Cd2Nb2O7 (space group Ima2); DFT-r2SCAN; computed band gap: 2.59 eV
tetragonal Pt2Si3 (space group #115), face: (0 0 1), element: Pt; DFT-r2SCAN; surface energy of the lowest termination of (001): 0.70 J/m²; work function of the lowest termination of (001): 4.71 eV; share of Pt in (001) as seen from above: 45 %
NaMnAlO4 (space group Pmmn); DFT-r2SCAN; shear modulus: 55 GPa; Young's modulus: 139 GPa
tetragonal BeGa2SnAs4 (space group #121); DFT-r2SCAN; formation energy: -0.35 eV/atom
orthorhombic V2Pd (space group #69), interstitial H; DFT-r2SCAN (remark: in a cell of 12 atoms); binding energy of one added H atom: 0.41 eV; volume that one added H atom takes up: 2.4 Å³
cubic Cs4AuI3 (space group #229); DFT-HSE06; computed least direct gap: 3.69 eV
orthorhombic Ti2GeSe (space group #51), (0 1 0) slab; r2SCAN+rVV10; surface energy: 1.62 J/m2
TlTaF8 (space group Cmmm), (010) surface; r2SCAN+rVV10 (remark: about 0.5 eV less on a face of like energy); semilocal ionisation energy: 10.86 eV; semilocal electron affinity: 6.61 eV